DFT results

r2SCAN meta-GGA predicts that intermetallic ZnGa3 [Pm-3m] has a calculated band-gap energy of 0.00 eV.
HSE06 hybrid DFT gives RhHf7Zr8O32 [P1] a calculated band-gap energy of 2.25 eV.
r2SCAN+rVV10 gives the barium thulium chloride Ba2TmCl7 [P2_1/c] (remark: 4f moments left out) a magnetic moment per atom of 0.00 μB per atom.
r2SCANh predicts that the barium strontium niobium oxide BaSr7Nb16O32 [Cm] has a calculated Eg (with SOC) of 1.81 eV, a ρ of 6.07 g/cm3 and an energy above the lowest-energy combination of other phases of 5 meV/atom.
r2SCAN meta-GGA gives the (110) face of chromium aluminum carbide Cr3Al2C [P4_132] (non-spin-polarized) a surface energy per unit area of 2.02 J/m2.
r2SCAN+rVV10 predicts that intermetallic CaZrBi [P4/nmm] has a ρ of 6.84 g/cm3, an energy above the lowest-energy combination of other phases of 10 meV/atom, a cohesive energy of 4.31 eV atom⁻¹ and a total density of states (TDOS) at EF of 0.27 per eV per atom.
r2SCAN+rVV10 predicts that the zinc aluminum telluride Zn3Al2Te6 [P1] has a magnetic moment per atom of 0.00 μB per atom.
the study of a defect (r2SCAN, against HSE06's band edges, with one trapped carrier's self-interaction removed) predicts that an interstitial Li atom in moganite (SiO2) has a defect formation energy at mid-gap under the most favorable growth conditions of -0.46 eV and a formation energy of the interstitial with the Fermi level at midgap, referenced to the pure element of -1.88 eV.
HSE06+D3 predicts that TiSeCl [P2_1/m] has a magnetic moment per atom of 0.00 μB per atom.
r2SCAN meta-GGA predicts that Sc4SiS2 [Cmcm] has an equilibrium crystal shape (ECS) elongation of 1.08, a flatness of the Wulff polyhedron of 1.073, a Wulff area fraction of the main facet family of 45 %, a Wulff-shape surface energy Σγ_hkl A_hkl/ΣA_hkl of 1.06 J/m2, a formation energy E_f of 5 nm NPs of -1.320 eV atom⁻¹ and an equilibrium crystal shape (ECS) sphericity Ψ of 0.92.
r2SCAN meta-GGA gives the (010) face of calcium nickel iridium oxide Ca2NiIrO6 [P2_1/c] an E_vac − E_VBM of 5.78 eV.
r2SCAN meta-GGA gives Zr4ON3 [Cmmm] a V/N of 12.1 A^3/atom.
DD-RSH-CAM gives rock-salt MgS [Fm-3m] a calculated smallest vertical gap relative to the band gap Eg, both from DD-RSH-CAM of 0.99 eV.
r2SCAN meta-GGA gives the cobalt aluminum boride Co10AlB3 [Fm-3m] an energy cost of the most favourable interchange of two atoms of different species of 0.36 eV.
r2SCAN meta-GGA predicts that the (011) face of silver nickel fluoride Ag2NiF4 [P2_1/c] has a surface energy per unit area of 0.52 J/m2.
r2SCAN+rVV10, with faces that a learned potential relaxed and DFT didn't predicts that double perovskite Sr2LaBiO6 has a nanoparticle formation energy ΔEf at a size of 5 nm, using slab models relaxed only with a machine-learned interatomic potential of -2.518 eV atom⁻¹.
r2SCAN meta-GGA gives intermetallic MgPt6Cu [Fm-3m] a V/N of 14.8 A^3/atom.
r2SCAN meta-GGA gives CaCu4As3 [P4/mmm] a magnetic moment per atom of 0.00 μB per atom.
r2SCAN meta-GGA gives an interstitial S atom in barium ruthenium oxide Ba2Ru7O18 [P-1] (remark: with the framework broken) a binding energy of an extra sulfur atom to the host lattice of -0.76 eV.
RPBE gives a CsCl-type ZrCo(110) slab a RPBE-calculated hydrogen adsorption energy ΔE_H* of -0.72 eV, an adsorption energy of OH calculated with the RPBE functional of -1.70 eV and a DFT-RPBE adsorption energy of atomic hydrogen minus that of OH of 0.99 eV.
r2SCAN+rVV10 predicts that the (211) face of silver gold telluride Ag3AuTe2 [I4_132] (remark: perhaps lowered by a distortion) has a surface energy per unit area of 0.51 J/m2.
QSGW gives wollastonite (CaSiO3) [P-1] a calculated band-gap energy of 9.65 eV.
r2SCAN+U predicts that Fe7(BP4O16)(PO4)4 [P1] has a ρ of 2.63 g/cm3 and an energy above the lowest-energy combination of other phases of 38 meV/atom.
optB86b-vdW predicts that BiSbTeSe2 [R3m] has a ρ of 6.86 g/cm3 and an energy above the lowest-energy combination of other phases of -3 meV/atom.
r2SCAN meta-GGA predicts that an intermetallic YPt4In4(10-12) slab [P6_3/mmc] has a work function φ of 3.76 eV.
r2SCAN+U gives the yttrium copper nickel oxide Y24Cu7NiO48 [P-1] a V/N of 12.9 A^3/atom.
r2SCAN meta-GGA predicts that intermetallic MnPt3 [I4/mmm] has a G of 75 GPa and a Young's modulus of 202 GPa.
r2SCAN+rVV10 gives Li6MgGa2 [P-3m1] a calculated band-gap energy of 0.00 eV.
HSE06 hybrid DFT predicts that CaZnTeS [R3m] has a calculated minimum direct energy gap of 2.64 eV and a calculated Eg (with SOC) of 2.34 eV.
r2SCAN+rVV10 gives GaAlSbAs [R3m] a G of 37 GPa and a Young's modulus of 93 GPa.
r2SCAN+U predicts that the (010) face of sodium vanadium oxide NaV2O4 [Pmmn] has an E_ads(H2O) on a metal or metalloid ion of -1.10 eV, an E_ads(CO) on a metal or metalloid ion of -0.35 eV and an adsorption energy difference (CO minus H2O) at a metal or metalloid cation site of 0.75 eV.
r2SCAN meta-GGA gives an intermetallic Ti2W(01-11) slab [P-3m1] a surface energy per unit area of 2.31 J/m2.